{"formula": "LaCoB₃O₇", "sg": "Cmme", "xc": "r²SCAN+U", "Pugh ratio (K/G)": 1.76, "longitudinal sound velocity [km s⁻¹]": 8.37, "transverse acoustic velocity [km s⁻¹]": 4.75, "Debye velocity [km s⁻¹]": 5.29, "θD [K]": 750, "κ_min [W/m·K]": 2.3}
{"formula": "EuHgGeSe₄", "sg": "Ama2", "xc": "r²SCAN+rVV10", "Pugh ratio (K/G)": 1.91, "longitudinal sound velocity [km s⁻¹]": 3.15, "transverse acoustic velocity [km s⁻¹]": 1.75, "Debye velocity [km s⁻¹]": 1.95, "θD [K]": 194, "κ_min [W/m·K]": 0.41}
{"formula": "NiZn₂Al intermetallic", "sg": "P6₃/mmc", "xc": "r2SCAN", "remark": "metallic, and in good metals electrons carry most of the heat", "Pugh ratio (K/G)": 1.94, "longitudinal sound velocity [km s⁻¹]": 5.63, "transverse acoustic velocity [km s⁻¹]": 3.11, "Debye velocity [km s⁻¹]": 3.47, "θD [K]": 433, "κ_min [W/m·K]": 1.2}
{"formula": "ZnGaAlS₄ (zinc gallium aluminum sulfide)", "sg": "I4̄", "xc": "r2SCAN", "Pugh ratio (K/G)": 1.63, "longitudinal sound velocity [km s⁻¹]": 5.32, "transverse acoustic velocity [km s⁻¹]": 3.09, "Debye velocity [km s⁻¹]": 3.43, "θD [K]": 371, "κ_min [W/m·K]": 0.84}
{"formula": "ZnV2O(PO4)2", "sg": "Pnma", "xc": "r²SCAN+U", "Pugh ratio (K/G)": 1.80, "longitudinal sound velocity [km s⁻¹]": 6.06, "transverse acoustic velocity [km s⁻¹]": 3.42, "Debye velocity [km s⁻¹]": 3.81, "θD [K]": 504, "κ_min [W/m·K]": 1.4}
{"formula": "Mg2ZrAl", "sg": "P4/mmm", "xc": "r2SCAN", "remark": "metallic, and in good metals electrons carry most of the heat", "Pugh ratio (K/G)": 1.39, "longitudinal sound velocity [km s⁻¹]": 6.46, "transverse acoustic velocity [km s⁻¹]": 3.91, "Debye velocity [km s⁻¹]": 4.32, "θD [K]": 475, "κ_min [W/m·K]": 1.1}
{"formula": "LaMn₂B₂ (lanthanum manganese boride)", "sg": "I4/mmm", "xc": "r2SCAN", "remark": "metallic, and in good metals electrons carry most of the heat", "Pugh ratio (K/G)": 1.90, "longitudinal sound velocity [km s⁻¹]": 5.65, "transverse acoustic velocity [km s⁻¹]": 3.14, "Debye velocity [km s⁻¹]": 3.50, "θD [K]": 427, "κ_min [W/m·K]": 1.1}
{"formula": "PdAu₂Ga₆ intermetallic", "sg": "Immm", "xc": "r2SCAN", "remark": "metallic, and in good metals electrons carry most of the heat", "Pugh ratio (K/G)": 4.35, "longitudinal sound velocity [km s⁻¹]": 3.45, "transverse acoustic velocity [km s⁻¹]": 1.45, "Debye velocity [km s⁻¹]": 1.64, "θD [K]": 185, "κ_min [W/m·K]": 0.51}